Calculated properties

* monolayer MoS2, with one top S in 16 missing, reaction TiCl4 → TiCl3* + Cl* (dissociative adsorption), 1.40 nm² cell: rev-vdW-DF2//r²SCAN+rVV10 (remark: r2SCAN+rVV10 missed its lab check on barriers; a spin crossing wasn't calculated; its electronic state is in doubt; the saddle may be that of another motion) activation barrier relative to the adsorbed state 0.89 eV, ΔE_TS with reactants at infinite separation as reference 0.45 eV, E_a,rev 0.01 eV, ΔE‡_overall, largest rise from any state to a subsequent one 0.89 eV
* bare β-Ga2O3(010), surface Ga atom (bonded to 3 O, and to C of the adsorbate; 0.1 Å above the adsorbate-free surface's top heavy atom) beside intact adsorbed acetylacetone (enol), coverage 0.73 per nm²: r²SCAN ΔSCF on r²SCAN+rVV10 geometries (remark: its lab check passed, but had no case like this; the surface is metastable, as it has a lower form; at best metastable, as a reacted form is lower; a bond of the surface opens) Ga 2p3/2 binding energy shift relative to the substrate peak -0.34 eV, ΔBE_initial(Ga 2p3/2) vs. substrate peak -0.03 eV, final-state (screening) contribution to the Ga 2p3/2 binding energy shift from the substrate line -0.31 eV
* F/a-SiO2 at 4.1 F atoms nm⁻², O atom (bonded to C and Si; one of 3 alike) of intact adsorbed (3-aminopropyl)triethoxysilane, adsorbed at an areal density of 0.69/nm²: r²SCAN ΔSCF on r²SCAN+rVV10 geometries (remark: its lab check passed, but had no case like this; one small patch, and a learned potential made the glass; the surface is metastable, as it has a lower form) O 1s core-level binding energy (CLBE, from the surface's pre-adsorption vacuum level, aligned to one measured peak) 538.00 eV, O 1s binding energy shift relative to the substrate peak -0.80 eV, ΔBE_initial(O 1s) vs. substrate peak -0.71 eV, final-state (screening) contribution to the O 1s binding energy shift from the substrate line -0.09 eV
* (2×1)-reconstructed Si(100) surface with one Si–NH2 and one Si–H per dimer, all Si–NH2 on the same side of the row, C atom (in CHF2; bonded to H and 2 F, and to N of the surface) of reacted CF2 (turned into CHF2 (with H from the slab, on N)), adsorbed at an areal density of 0.85/nm²: r²SCAN on r²SCAN+rVV10 geometries (remark: other products may be lower) C Bader charge (ground state) 1.57 e
* gaseous Ru(CO), name: carbonylruthenium: binary-encounter-Bethe (BEB) theory on G0W0 levels//ωB97X-D3(BJ) (remark: not checked against measurements) peak electron-impact total ionization cross section (TICS) 11.1 Å², incident electron energy at maximum ionization cross section 74 eV
* the aqueous conversion of [Hg(C2H4NO2)(OH)(H2O)] (distorted seesaw, singlet, ligand bound by 1 amine N and 1 carboxyl O) to [Hg(C2H4NO2)(OH)] (T-shaped, singlet, ligand bound by 1 amine N and 1 carboxyl O), balanced by liquid water; ligand, in any protonation state: glycinate: LC-ωPBE-D3(BJ)/SMD//B3LYP-D4 with no outer waters (remark: not checked against measurements) ΔG⦵ at 25 °C -6.1 kJ mol⁻¹
* a-In-Ga-Zn-O (In:Ga:Zn = 2:1:2) containing an H_i defect, 161-atom cell, configuration 1, Fermi energy at the conduction band edge, ½H2 reference: r2SCAN (remark: a learned potential made the glass; the activation energy is too high, to judge by measurements) formation plus migration energy for long-range diffusion, from the lowest-energy site, charge state +1 -0.08 eV
* zinc-blende gallium(III) arsenide, zinc substituting for gallium next to antisite arsenic on the gallium sublattice (ZnGa–AsGa), charge +1, atom: Ga with 4 As at 2.44 to 2.50 Å, 4.1 Å from the defect: r²SCAN ΔSCF (remark: such values missed their lab check, which had only other elements; one k-point can split like atoms by about 0.3 eV) Ga 2p BE shift vs. pristine crystal 0.35 eV, initial-state contribution to the Ga 2p core-level shift relative to the perfect crystal 0.36 eV, final-state term of the Ga 2p CLS (referenced to the defect-free bulk) -0.01 eV
* 4H-silicon carbide, gallium substituting for silicon next to chlorine substituting for carbon (GaSi–ClC), 4H polytype, charge -2, on the C site with 4 Si at 1.88 to 1.90 Å and the Si site with 4 C at 1.88 to 1.89 Å, atom: Si with 3 C at 1.85 to 1.86 Å and 3 Si at 2.48 to 2.49 Å, 2.6 Å from the defect: HSE06 ΔSCF on r²SCAN geometries (remark: such values missed their lab check; the frozen core may make Si's shifts 10 to 20% too large) Si 2p core-level shift relative to the same site in the perfect crystal -1.76 eV, ΔE_B(Si 2p) relative to the perfect-crystal Si site average -1.75 eV
* OH on freestanding 1L-MoSe2, associative (non-dissociative) adsorption at 0.66 nm⁻²: r²SCAN+rVV10 (remark: not checked against measurements; at best metastable, as a reacted form is lower in r2SCAN+rVV10) E_ad (negative values indicate attraction to the surface) -0.60 eV
* amorphous In-Ga-Zn oxide (In:Ga:Zn = 1:3:6), O atom (neighbours Ga at 1.85 Å (which has 5 O), Zn at 1.93 Å (4 O), Ga at 1.96 Å (5 O)), defect-free, quenched sample 5, 1 eV broadening, energy scale calibrated to ZnO's measured peak: LAK with a full core hole on r²SCAN geometries (remark: such values missed their lab check; a learned potential made the glass) X-ray absorption onset E_onset at the O K edge (0.25 Mb criterion) 531.89 eV, normalized first moment of the O K-edge XAS spectrum over 528–548 eV 539.06 eV, energy of the 1st of 4 peaks in the oxygen K-edge X-ray absorption spectrum 533.4 eV, O K-edge NEXAFS peak energy (2nd peak out of 4) 535.0 eV, O K-edge XANES peak position (peak 3 of 4) 542.1 eV, energy position of peak 4 of 4 in the O K-edge X-ray absorption near-edge structure 547.3 eV
* a-InGaZnO (In:Ga:Zn = 1:4:1), O atom (bonded to 2 Ga and 1 Zn; 2.95 Å from the defect) at interstitial H (charge -1; as H on metal; nearest metals Ga at 1.7 Å, Zn at 1.9 Å, Zn at 2.6 Å, Ga at 3.1 Å and Ga at 3.3 Å): LAK on r²SCAN geometries (remark: such values missed their lab check; a learned potential made the glass; usually not the lowest form at this charge) electric quadrupole coupling constant C_Q of the O-17 nucleus 4.23 MHz
* a-InGaZnO (In:Ga:Zn = 3:1:1), O atom (bonded to 2 In, 1 Ga and 1 Zn; 2.73 Å from the defect) at an O vacancy (charge 0; the missing O was bonded to 1 In and 2 Ga; nearest metals In at 1.5 Å, Ga at 1.6 Å, Ga at 2.4 Å, Zn at 2.7 Å and In at 3.4 Å): r2SCAN (remark: such values missed their lab check; a learned potential made the glass) electric quadrupole coupling constant C_Q of the O-17 nucleus -2.12 MHz, electric field gradient asymmetry parameter 0.76
* the reaction NiCp(NO)* + O* → Ni(NO)* + cyclo[CH(O)CHCHCHCH]* on Ni(111): RPBE//rev-vdW-DF2 (remark: this method puts whole depositions too far uphill; a ligand is bound by another atom than usual) ΔE of reaction with adsorbates at infinite separation 1.51 eV
* gaseous IrCp(C4H6), name: (butadiene)(cyclopentadienyl)iridium: G0W0@ωB97X-D3(BJ)//ωB97X-D3(BJ) (remark: not checked against measurements) negative of the energy of occupied level 1 relative to vacuum, counted from the highest, degenerate levels grouped 7.3 eV, negative of the energy of occupied level 2 relative to vacuum, counted from the highest, degenerate levels grouped 8.0 eV, negative of the energy of occupied level 3 relative to vacuum, counted from the highest, degenerate levels grouped 8.3 eV, negative of the energy of occupied level 4 relative to vacuum, counted from the highest, degenerate levels grouped 8.6 eV, negative of the energy of occupied level 5 relative to vacuum, counted from the highest, degenerate levels grouped 8.8 eV, negative of the energy of occupied level 6 relative to vacuum, counted from the highest, degenerate levels grouped 10.4 eV
* Zn4SeS3 (P-43m), interstitial Pd, an ordered alloy: HSE06 (remark: a lower state may be missing; this method missed its lab check) lowest stable charge state q 0.00 e
* half-monolayer (2×1) phase of O in triply coordinated sites on Mo(110), C atom (bonded to N and 2 C; one of 2 alike) of intact adsorbed benzotriazole, adsorbed at an areal density of 0.89/nm²: RPBE ΔSCF on r²SCAN+rVV10 geometries (remark: not checked against measurements) core-level C 1s binding-energy shift (relative to C bonded to N and 2 C in gaseous benzotriazole, a mean over 2 such atoms, after adding the adsorbate-free surface's work function) -0.85 eV
* reaction Rh(CH2CHCHCH2)(Cp)* + O* → Rh(CH2CHCHCH2)* + cyclo[CH(O)CHCHCHCH]* on Rh(100): harmonic transition-state theory on optB88-vdW//rev-vdW-DF2 (remark: the same calculation in rev-vdW-DF2 missed its lab check on barriers; only an estimate, as no saddle converged) lg(k_rev/s⁻¹) at 300 °C, site-normalised, unit coverages 1.0
* interstitial nitrogen near the interface of SiO2 on Si3N4, 1.7 Å into the amorphous SiO2 from interface 1, bonded to 3 Si at charge +1, bonded to 2 Si at charge -3, Fermi level at the VBM of amorphous Si3N4, against N2 molecules: HISS (remark: one site in one model; includes a wider rearrangement of the stack; its depth differs with its charge; not checked against measurements) formation energy for a defect charge of -1 5.63 eV
* dmbd release from adsorbed Ru(dmbd)(CO)3, Ru(dmbd)(CO)3* → Ru(CO)3* + dmbd*, on Ru(10-15) at a NH precoverage of 5.9 nm⁻², 1.69 nm² cell, dmbd: 2,3-dimethylbutadiene: harmonic transition-state theory on rev-vdW-DF2 (remark: this method missed its lab check on clean surfaces' barriers; the layer rearranges into a higher form than its reference, and a lower one may exist; an adsorbed state may be short-lived; the search may have missed a lower arrangement of the layer; may be too fast, as any rise to the separated fragments isn't counted) 200 °C forward rate constant, log10(k/s⁻¹) 5.7, 300 °C forward rate constant, log10(k/s⁻¹) 7.1, 400 °C forward rate constant, log10(k/s⁻¹) 8.1
* As solute at the Σ3 (111)[1-10] STGB in fcc Cu, one impurity atom per 0.66 nm²: RPBE (remark: only its sign in r2SCAN was checked against measurements) solute-induced change in the work of separation per solute atom in the Rice-Wang model, lowest-energy site on either fracture surface (negative = embrittling) -1.02 eV
* amorphous gallium zinc oxide with an atomic Ga:Zn ratio of 2:1, O atom (bonded to 2 Ga and 1 Zn; 3.91 Å from the defect) at interstitial H (charge +1; as a hydroxyl; nearest metals Zn at 2.3 Å, Ga at 2.4 Å, Zn at 2.8 Å, Ga at 3.0 Å and Ga at 3.1 Å): LAK on r²SCAN geometries (remark: such values missed their lab check; a learned potential made the glass) electric quadrupole coupling constant C_Q of the O-17 nucleus 4.97 MHz
* gaseous GaClBr, name: bromochlorogallium: binary-encounter-Bethe (BEB) theory on G0W0 levels//ωB97X-D3(BJ) (remark: not checked against measurements) k_ion (Maxwellian electrons, k_BT = 2 eV) 3.5e-16 m³/s, k_ion (Maxwellian electrons, k_BT = 3 eV) 2.8e-15 m³/s, k_ion (Maxwellian electrons, k_BT = 5 eV) 1.8e-14 m³/s, k_ion (Maxwellian electrons, k_BT = 10 eV) 8.5e-14 m³/s
* Nb2N (diniobium nitride) (P-31m), platinum at an interstitial site (Pt_{i}): PBEsol on r²SCAN geometries (remark: not checked against measurements; a lower, disordered structure isn't counted) dissolution energy of Pt, referenced to bulk Pt 5.71 eV
* hydroxylated monoclinic HfO2(-111), with 2.3 terminal OH, 2.3 bridging OH and 2.3 H2O per nm², C atom (bonded to H, O and 2 C) of intact adsorbed iPrOH, coverage 0.76 per nm²: HSE06 ΔSCF on r²SCAN+rVV10 geometries (remark: not checked against measurements) core-level C 1s binding-energy shift relative to C bonded to H, O and 2 C in gaseous iPrOH -0.33 eV
* clean Ge(001)-2×1, band of the symmetric Ge-H stretch of GeH3 bonded to Ge (one mode per cell) at the reacting site after the step GeH4(g) → GeH3* + H* (at the two atoms of one dimer (bare Ge and bare Ge)), 2.6 nm² cell: rev-vdW-DF2 (remark: the product may have lower forms) average length of the stretching bonds 1.544 Å
* HF-modified β-Si3N4(0001) (6.0 NH2 and 6.0 NH per nm², plus 0.7 added HF per nm²), recoil ejection of SiF(NH2) from the surface, SiF(NH2) with 2 Si-N bonds to the surface given 13.35 eV of translational energy straight out along the normal, its Si starting 1.57 Å under the highest atom, single run in a 1.50 nm² cell at 0 K: r²SCAN molecular dynamics (remark: may be off, as the trajectory didn't conserve energy well) rise in potential energy 184.28 fs into the simulation 8.05 eV, rise in potential energy 237.38 fs into the simulation 8.50 eV
* aqueous oxidation of the Si-Sb bond of Si(OH)3-SbH2 (a cluster model of antimony-doped silicon) by H2O2, 3 additional explicit water molecules, 1 M etchant, stepwise oxidation: LC-ωPBE-D3(BJ)/SMD//B3LYP-D4 (remark: this method missed its lab check) free energy of the pre-reaction complex with respect to the isolated reactants at 25 °C 15.6 kJ mol⁻¹, ΔG(separated reactants → intermediate adduct) at 25 °C 78.6 kJ mol⁻¹, Gibbs free energy change from the free reactants to the second transition state (Sb–O bond forms as the Si–Sb and O–O bonds break and hydrogen is transferred) at 25 °C 120.3 kJ mol⁻¹, G(product complex) − G(separated reactants) at 25 °C -416.8 kJ mol⁻¹
* first intermediate in the aqueous cleavage of the Si-C bond of SiF3-CH2Si(OH)3 (a cluster model of SiC or SiCO) by HF2⁻, 3 further explicit waters, etchant at 1 mol/L, associative path; at this point: adduct: ωB97M-V/SMD//B3LYP-D4 Si-C Wiberg bond order (bond to the leaving group) 0.76, partial charge on the central Si from IAO population analysis 1.96 e, IAO-derived partial atomic charge on the C being displaced -1.20 e
* Ge4SeS3 (P-1), carbon substituting for sulfur (CS), ordered compound, not a random alloy, Wyckoff site 2i, 3 × Ge at d_avg = 2.43 Å: r²SCAN+rVV10 with HSE06 band edges (remark: such peaks were too low in GaN) emission maximum assuming radiative electron capture by a center of charge -1 0.92 eV
* clean InP(110) surface, O atom (bonded to P and In of the surface) of reacted RuO4 (split into O3Ru (on In and P) and O (on In and P)), adsorbed at an areal density of 0.68/nm²: r²SCAN ΔSCF on r²SCAN+rVV10 geometries (remark: not checked against measurements; other products may be lower) O 1s core-electron binding energy shift (ΔCEBE) relative to O bound to Ru in an isolated RuO4 molecule -3.07 eV, O 1s CLS in the initial-state approximation, relative to O bonded to Ru in isolated RuO4 molecules -1.94 eV, core-hole screening part of the O 1s CLS relative to O bonded to Ru in an isolated RuO4 molecule -1.13 eV
* elementary step SiI3* → SiI2* + I* at the Si/Ti-terminated (0001) surface of Ti5Si3: RPBE//rev-vdW-DF2 (remark: not checked against measurements; the program warned about an electronic state) ΔE of reaction with adsorbates at infinite separation -1.36 eV